Calculated properties

Sc4AuAl3 (P4/mmm, #123), (001)-oriented surface by r2SCAN => surface energy 1.63 J/m²
MgZr3Zn4 (I4/mmm, #139), (101)-oriented surface by r2SCAN => surface energy 1.69 J/m²
Sr3Ni4Zn4 (I-43m), (310) surface, no spin by r2SCAN => surface energy 1.04 J/m²
Pb4Ti2Sb2O13 (Imm2, #44), (010)-oriented surface by r2SCAN+rVV10 => surface energy 1.07 J/m²